With HSEsol, we obtain for CsBa3GeCl3 (Pmmm) a formation energy of -1.77 eV/atom.

With DFT (PBE), we obtain for Be2InF7 (C2) a formation energy of -2.92 eV/atom.

Calculations on copper(I) perrhenate (C2/c) with DFT (r2SCAN) yield a formation energy of -1.41 eV/atom.

Calculations on LiCaGaN2 (P2_1/c) with DFT (r2SCAN) yield a formation energy of -0.87 eV/atom.

Calculations on aluminium phosphate (C2) with DFT (r2SCAN) yield a formation energy of -2.85 eV/atom. In the lab, AlPO4 (phase not stated) shows a formation enthalpy of -1733 kJ/mol (298 K).

Calculations on infinite-layer CaFeO2 (P4/mmm) with DFT (PBE) yield a formation energy of -1.99 eV/atom.

Calculations on Cs2Mn5O9 (P-3m1) with DFT (PBEsol) yield a formation energy of -1.68 eV/atom.

With hybrid DFT (HSE06), we obtain for SrAlH3 (P21/m) a formation energy of -0.35 eV/atom.

Calculations on CdGa4Sb4Te (Cm) with r2SCAN+rVV10 yield a formation energy of -0.24 eV/atom.

Calculations on Na2Sn3Br8 (C2/m) with r2SCAN+rVV10 yield a formation energy of -1.06 eV/atom.

Calculations on AuInO2 (P6_3/mmc) with r2SCAN+rVV10 yield a formation energy of -1.20 eV/atom.

With DFT (r2SCAN), we obtain for KMoReO6 (P4_2/mmc) (no spin) a formation energy of -2.01 eV/atom.

Calculations on silver tetracyanoborate (P-43m) with DFT (r2SCAN) yield a formation energy of 0.30 eV/atom.

Calculations on Cs6Cd2O5 (C2/m) with r2SCAN+rVV10 yield a formation energy of -1.26 eV/atom.

With DFT (PBEsol), we obtain for MgNiSi (Cmcm) a formation energy of -0.47 eV/atom.

With DFT (PBE), we obtain for LiBeB (P2_1/m) a formation energy of -0.13 eV/atom.